Simulation summary

With r²SCAN, we obtain for Pd5ZnAs (space group P4/mmm) a density ρ of 10.37 g/cc, a decomposition energy (negative if stable) of -11 meV/atom, a cohesive energy (E$_{coh}$) of 3.98 eV/atom and an electronic density of states at the Fermi level N(E$_{F}$) of 0.31 per eV per atom.

Calculations on Y$_{2}$AsTe (space group R$\bar{3}$m) with r²SCAN yield a density ρ of 5.85 g/cc, a decomposition energy (negative if stable) of 13 meV/atom, a cohesive energy (E$_{coh}$) of 5.10 eV/atom and an electronic density of states at the Fermi level N(E$_{F}$) of 0.38 per eV per atom.

Calculations on LiCaSn (space group P-6m2) with r²SCAN yield a density ρ of 3.67 g/cc, a decomposition energy (negative if stable) of -2 meV/atom, a cohesive energy (E$_{coh}$) of 2.95 eV/atom and an electronic density of states at the Fermi level N(E$_{F}$) of 0.34 per eV per atom.

With GGA-PBEsol, we obtain for Y$_{2}$BeO$_{4}$ (space group Pnma) a density ρ of 4.65 g/cc and a decomposition energy (negative if stable) of 39 meV/atom.

With r²SCAN, we obtain for Y$_{4}$Fe$_{2}$InGe$_{4}$ (space group C2/m) a density ρ of 6.45 g/cc, a decomposition energy (negative if stable) of 11 meV/atom, a cohesive energy (E$_{coh}$) of 4.69 eV/atom and an electronic density of states at the Fermi level N(E$_{F}$) of 0.38 per eV per atom.

With r²SCAN, we obtain for Sc$_{6}$Ir$_{2}$O (space group Fm$\bar{3}$m) a density ρ of 7.02 g/cc, a decomposition energy (negative if stable) of 221 meV/atom, a cohesive energy (E$_{coh}$) of 5.69 eV/atom and an electronic density of states at the Fermi level N(E$_{F}$) of 0.64 per eV per atom.

Calculations on η-Hf$_{3}$N$_{2}$ (space group R$\bar{3}$m) with r²SCAN yield a density ρ of 13.50 g/cc, a decomposition energy (negative if stable) of -28 meV/atom, a cohesive energy (E$_{coh}$) of 7.34 eV/atom and an electronic density of states at the Fermi level N(E$_{F}$) of 0.25 per eV per atom.

With r2SCAN+rVV10, we obtain for ordered Mg$_{0.2}$Zn$_{0.8}$Se (space group I$\bar{4}$) a density ρ of 4.89 g/cc, a decomposition energy (negative if stable) of 13 meV/atom and a cohesive energy (E$_{coh}$) of 3.15 eV/atom.

Calculations on BiTa2O6F (space group Imma) with r²SCAN yield a density ρ of 7.96 g/cc, a decomposition energy (negative if stable) of 72 meV/atom and a cohesive energy (E$_{coh}$) of 6.27 eV/atom.

Calculations on Sc6Se5 (space group C2/m) with r²SCAN yield a density ρ of 4.72 g/cc, a decomposition energy (negative if stable) of 58 meV/atom, a cohesive energy (E$_{coh}$) of 4.96 eV/atom and an electronic density of states at the Fermi level N(E$_{F}$) of 0.56 per eV per atom.

Measurements on HfAl2 (P63/mmc) find a density of 7.532 g/cm³ (X-ray). With r2SCAN+rVV10, we obtain for hexagonal Laves phase HfAl$_{2}$ a density ρ of 7.58 g/cc, a decomposition energy (negative if stable) of -52 meV/atom, a cohesive energy (E$_{coh}$) of 5.24 eV/atom and an electronic density of states at the Fermi level N(E$_{F}$) of 0.28 per eV per atom.

With r²SCAN, we obtain for Y2In (space group P63/mmc) a density ρ of 5.70 g/cc, a decomposition energy (negative if stable) of -3 meV/atom, a cohesive energy (E$_{coh}$) of 4.04 eV/atom and an electronic density of states at the Fermi level N(E$_{F}$) of 0.59 per eV per atom.

Calculations on Sc$_{2}$Ni$_{2}$Cu (space group Immm) with r2SCAN+rVV10 yield a density ρ of 5.97 g/cc, a decomposition energy (negative if stable) of 6 meV/atom, a cohesive energy (E$_{coh}$) of 4.87 eV/atom and an electronic density of states at the Fermi level N(E$_{F}$) of 0.60 per eV per atom.

With r2SCAN+U, we obtain for PdV$_{2}$O$_{6}$ (space group P$\bar{1}$) a density ρ of 4.91 g/cc and a decomposition energy (negative if stable) of 19 meV/atom.

Calculations on Zn$_{3}$Al$_{2}$Te$_{6}$ (space group R3) with r2SCAN+rVV10 yield a density ρ of 5.15 g/cc, a decomposition energy (negative if stable) of 19 meV/atom and a cohesive energy (E$_{coh}$) of 3.03 eV/atom.

Calculations on Er$_{3}$B$_{5}$O$_{12}$ (space group Pmna) with r²SCAN yield a density ρ of 6.79 g/cc and a decomposition energy (negative if stable) of 10 meV/atom.